First-principles data

Compound; Space group; Case; Theory; Remark; Result
wurtzite GaN; P63mc; gallium monovacancy (VGa), charge -2, spin 1/2, about Cs symmetry, nucleus: N with 4 Ga at 1.94 to 1.96 Å, 2.97 Å from the atom with the most spin, mean of 2 alike; DD-PBE0 on HSE06 geometries; -; "¹⁴N isotropic hyperfine coupling constant 4.64 MHz; dipolar hyperfine coupling T of ¹⁴N (A∥ = A_iso + 2T) 2.08 MHz; quadrupolar coupling constant CQ for nitrogen-14 -0.06 MHz; site spin magnetisation (Voronoi-cell integration) 0.036 electrons"
aqueous [Mn(C2H8N2)(H2O)4]²⁺; -; "octahedral, sextet, ligand bound by 2 amine N; ligand, in any protonation state: ethylenediamine"; B3LYP-D4/C-PCM with no outer waters; -; harmonic wavenumber of the highest-frequency mode 3834 cm-1
SiF2CH3(ads) → CH3(ads) + SiF2(ads) on CoSi2(111) with Si termination; -; -; rev-vdW-DF2; this method missed its lab check; forward barrier Ea,fwd, referenced to the adsorbed reactant 0.75 eV
InP; F-43m; V_In at the perfect screw dislocation core, Burgers vector 1/2⟨110⟩, line along ⟨110⟩, core structure: glide set, reconstructed with a double period, one defect per 16.7 Å of line; DFT (r2SCAN); "this method missed its lab check in Si; a neighbour fills the vacancy at the core or in the bulk"; "defect–dislocation binding energy for q = +1, positive for attraction 1.55 eV; defect–dislocation binding energy for q = 0, positive for attraction 1.53 eV"
Hg2Sr; Imma; r2SCAN structure, axes a < b < c; LAK; -; ballistic-limit conductance per cross-sectional area, current crossing the (111) plane 0.416 ×10¹⁵ S/m²
gaseous AlH2(NiPr2)⁻; -; doublet, anion of: (diisopropylamido)dihydridoaluminium; ωB97X-D3(BJ); the ion is at best metastable; "Hirshfeld charge on Al -0.07 e; q_Hirshfeld of each terminal H on the central Al -0.23 e; Hirshfeld charge on the diisopropylamido ligand -0.47 e; Hirshfeld Nα − Nβ for the Al atom 0.76; Hirshfeld spin population on each terminal H atom bonded to the central Al 0.04; Hirshfeld spin population on the diisopropylamido ligand 0.14"
HfCp2Cl2 adsorbed on hydroxylated monoclinic ZrO2(-111), with 4.5 bridging OH per nm²; -; coverage 0.75 per nm², intact; RPBE-D3//r²SCAN+rVV10; "not checked against measurements; partly dissociated, with a bond stretched by over 18%; at best metastable, as a reacted form is lower in r2SCAN+rVV10; a bond of the surface opens"; adsorbate binding energy Eb (more negative = stronger binding) -1.18 eV
amorphous In-Ga-Zn-O (In:Ga:Zn = 2:1:2); -; In atom (bonded to 6 O at 2.05 to 2.31 Å), defect-free, quenched sample 1; r²SCAN with semicore states; "such values missed their lab check, which had only other elements; a learned potential made the glass"; ¹¹⁵In nuclear quadrupole coupling constant (C_Q) 182 MHz